Task: estimate the DFT-r2SCAN result for a neutral missing O atom (2-fold site) in VW$_{4}$O$_{12}$ (space group I4/mmm) (pure-element reservoirs, 34-atom supercell).
Answer: formation energy 4.92 eV

Task: estimate the r²SCAN+SOC result for neutral Ca on the Pt site in Ca$_{2}$Pt$_{3}$Cu (space group R$\bar{3}$m) (pure-element reservoirs, 24-atom supercell) (remark: doubtful: it includes the strain energy of another functional's geometry).
Answer: formation energy 2.45 eV

Task: estimate the DFT-PBEsol result for a neutral P vacancy (site 3 of 3) in Ga3AlNP3 (space group R3m) (32-atom cell, from the pure elements).
Answer: formation energy 2.58 eV

Q: What does DFT-r2SCAN give for a neutral Pt-on-Si antisite in Pt5PbSi (space group P4/mmm) (28-atom cell, from the pure elements)?
A: The formation energy is 4.11 eV.

Task: estimate the SCAN+rVV10 result for a neutral missing Te atom (site 2 of 2) in Mn$_{2}$TiCrTe$_{6}$ (space group R3) (pure-element reservoirs, 30-atom supercell) (remark: doubtful: it includes the strain energy of another functional's geometry).
Answer: formation energy 1.67 eV

Task: estimate the SevenNet-l3i5 (machine-learned potential) result for a neutral missing Si atom (next to 1 Si, 5 Ta and 3 Zr) in Zr$_{2}$Ta$_{3}$Si$_{4}$ (space group P2$_{1}$/c) (pure-element reservoirs, 36-atom supercell).
Answer: formation energy 2.60 eV

Q: What does DFT-HSE06 give for a neutral missing C atom (site 3 of 3) in TiTa$_{3}$Nb$_{2}$C$_{3}$ (space group P3m1) (pure-element reservoirs, 36-atom supercell) (remark: doubtful: it includes the strain energy of another functional's geometry)?
A: The formation energy is 2.99 eV.

Q: What does SevenNet-l3i5 (machine-learned potential) give for a neutral Ti-on-Nb antisite (next to 4 Nb and 10 Ti) in Ti5Nb5Mo2 (space group C2/m) (36-atom cell, from the pure elements)?
A: The formation energy is 0.14 eV.

Q: What does rev-vdW-DF2 give for a neutral missing Nb atom in Ta$_{2}$NbRu (space group Fm$\bar{3}$m) (pure-element reservoirs, 32-atom supercell) (remark: doubtful: it includes the strain energy of another functional's geometry)?
A: The formation energy is 1.98 eV.

Task: estimate the r²SCAN+D3(BJ) result for the neutral S self-interstitial in Hf$_{2}$Zr$_{2}$VS$_{10}$ (space group C2/m) (pure-element reservoirs, 30-atom supercell).
Answer: formation energy 1.18 eV

Q: What does r²SCAN+rVV10 give for neutral C at an interstitial site in LaRu (space group P6$_{3}$/mmc) (pure-element reservoirs, 32-atom supercell) (remark: doubtful)?
A: The formation energy is 0.84 eV.

Q: What does rMS-RPBEl give for a neutral Rh vacancy in FeRh2Al3 (space group P4/mmm) (24-atom cell, from the pure elements) (remark: doubtful: it includes the strain energy of another functional's geometry)?
A: The formation energy is 2.64 eV.

Q: What does DFT-r2SCAN give for neutral Mo on the N site in ZrMo$_{3}$C$_{2}$N$_{2}$ (space group C2/m) (pure-element reservoirs, 32-atom supercell) (remark: doubtful)?
A: The formation energy is 7.96 eV.

Q: What does r²SCAN+D3(BJ)-ATM give for the neutral Al self-interstitial in CsH$_{4}$AlO$_{2}$F$_{4}$ (space group C2/c) (pure-element reservoirs, 24-atom supercell)?
A: The formation energy is 1.71 eV.

Q: What does DFT-r2SCAN give for a neutral missing Si atom (site 1 of 2) in Ge$_{3}$Si$_{2}$ (space group I$\bar{4}$m2) (30-atom supercell, Ge-rich conditions)?
A: The formation energy is 3.11 eV.

Task: estimate the DFT-HSE06 result for neutral Ga on the As site (site 1 of 2) in Ga$_{6}$NP$_{3}$As$_{2}$ (space group Pm) (pure-element reservoirs, 24-atom supercell) (remark: doubtful: it includes the strain energy of another functional's geometry).
Answer: formation energy 2.35 eV

Task: estimate the DFT-PBEsol result for a neutral missing Al atom (site 1 of 3) in Sr$_{2}$Zn$_{3}$InAl$_{4}$ (space group P$\bar{4}$m2) (pure-element reservoirs, 30-atom supercell).
Answer: formation energy 1.62 eV

Task: estimate the DFT-r2SCAN result for a neutral missing Zn atom in Ca$_{2}$Cu$_{3}$Zn (space group Fmmm) (pure-element reservoirs, 36-atom supercell).
Answer: formation energy 0.90 eV

Q: What does PET-OMat-S (machine-learned potential) give for a neutral missing Pd atom (next to 4 Cu, 4 Pd and 4 Sn) in Pd$_{2}$CuSn (space group P4/mmm) (pure-element reservoirs, 32-atom supercell)?
A: The formation energy is 1.30 eV.

Task: estimate the DFT-PBEsol result for neutral Ar at an interstitial site in PbSn$_{5}$Se$_{6}$ (space group C2/m) (pure-element reservoirs, 36-atom supercell).
Answer: formation energy 3.00 eV

Q: What does r²SCAN+D3(BJ) give for a neutral missing S atom (site 6 of 8) in TaWV$_{2}$S$_{8}$ (space group P3m1) (pure-element reservoirs, 36-atom supercell) (remark: doubtful: it includes the strain energy of another functional's geometry)?
A: The formation energy is 1.64 eV.

Task: estimate the DFT-HSE06 result for the neutral P self-interstitial in Al$_{2}$NP (space group P$\bar{4}$m2) (pure-element reservoirs, 32-atom supercell) (remark: doubtful: it includes the strain energy of another functional's geometry).
Answer: formation energy 1.97 eV

Q: What does DFT-r2SCAN give for neutral Na on the Ba site (site 1 of 2) in NaBa$_{3}$Ru$_{2}$O$_{9}$ (space group P$\bar{3}$m1) (pure-element reservoirs, 30-atom supercell)?
A: The formation energy is 4.29 eV.

Q: What does DFT-HSE06 give for neutral Pb on the Se site (next to 3 Ba, 2 Pb and 1 Sr) in Ba$_{2}$SrPbSe$_{4}$ (space group P2/m) (pure-element reservoirs, 32-atom supercell)?
A: The formation energy is 4.31 eV.